Simulation summary

## CdO in P42/mnm, N atom occupying an O lattice site (NO), sublattice concentration 1/16
SevenNet-l3i5+D3(BJ) (machine-learned potential) results
energy of substitution: 4.0 eV

## KCu4S3 in P4/mmm, Se atom occupying a S lattice site (SeS) (8-fold site), sublattice concentration 1/12
rSCAN results
remark: doubtful: it includes the strain energy of another functional's geometry
energy of substitution: 0.2 eV